Simulation summary

According to r2SCAN meta-GGA, Hf<sub>8</sub>CN<sub>4</sub> [No. 166] has an E<sub>surf</sub> for the lowest-energy termination of the most easily formed face in the N-rich limit of 1.83 J m-2 and a WF of the most easily formed facet in its most stable termination at the nitrogen-rich chemical potential limit of 3.48 eV. According to r2SCAN meta-GGA, Hf<sub>3</sub>Zr<sub>2</sub>N<sub>4</sub> [No. 12] has an E<sub>surf</sub> for the lowest-energy termination of the most easily formed face in the N-rich limit of 1.63 J m-2. At the r2SCAN meta-GGA level, YHf4N4 [I4/m] shows an E<sub>surf</sub> for the lowest-energy termination of the most easily formed face in the N-rich limit of 1.50 J m-2 and a WF of the most easily formed facet in its most stable termination at the nitrogen-rich chemical potential limit of 2.85 eV. At the r2SCAN meta-GGA level, Ti<sub>3</sub>ZnN [No. 63] shows an E<sub>surf</sub> for the lowest-energy termination of the most easily formed face in the N-rich limit of 1.85 J m-2 and a WF of the most easily formed facet in its most stable termination at the nitrogen-rich chemical potential limit of 4.05 eV. At the r2SCAN meta-GGA level, Ti<sub>4</sub>NbN<sub>4</sub> [No. 87] shows an E<sub>surf</sub> for the lowest-energy termination of the most easily formed face in the N-rich limit of 1.64 J m-2 and a WF of the most easily formed facet in its most stable termination at the nitrogen-rich chemical potential limit of 2.91 eV. At the r2SCAN meta-GGA level, Sc<sub>3</sub>Zr<sub>2</sub>N<sub>4</sub> [No. 166] shows an E<sub>surf</sub> for the lowest-energy termination of the most easily formed face in the N-rich limit of 1.51 J m-2 and a WF of the most easily formed facet in its most stable termination at the nitrogen-rich chemical potential limit of 4.44 eV. At the r2SCAN meta-GGA level, Y<sub>2</sub>Zr<sub>2</sub>N<sub>3</sub> [No. 12] shows an E<sub>surf</sub> for the lowest-energy termination of the most easily formed face in the N-rich limit of 1.30 J m-2 and a WF of the most easily formed facet in its most stable termination at the nitrogen-rich chemical potential limit of 2.94 eV.